Simulation summary

Crystal, Symmetry, Method, Fermi energy range ΔE_F between the two doping limits [eV]
MgZnGa2Al2Te2Se6, "Cmm2, No. 35", "derived from HSE06, and from the study of doping limits (r2SCAN+rVV10, against HSE06's band edges)", 0.61
Li2Mg2SiTeS4, "Imm2, No. 44", "derived from HSE06, and from the study of doping limits (r2SCAN, against HSE06's band edges)", 1.26
CaY3MgInSe8, Pmn21, "derived from HSE06, and from the study of doping limits (r2SCAN+rVV10, against HSE06's band edges)", 0.63
Mg6Se5S, C2/m, "derived from HSE06, and from the study of doping limits (r2SCAN, against HSE06's band edges)", 3.01
LiZn6Al17Te32, "P1, No. 1", "derived from HSE06, and from the study of doping limits (r2SCAN, against HSE06's band edges)", 0.41
Ag3NbS4, "P-43m, No. 215", "derived from HSE06, and from the study of doping limits (r2SCAN+rVV10, against HSE06's band edges)", 1.53
Mg2AlGe2P5, "P21, No. 4", "derived from HSE06, and from the study of doping limits (r2SCAN, against HSE06's band edges)", 0.63
GeSb2Te4, "R3m, No. 160", "derived from HSE06, and from the study of doping limits (r2SCAN+rVV10, against HSE06's band edges)", -0.08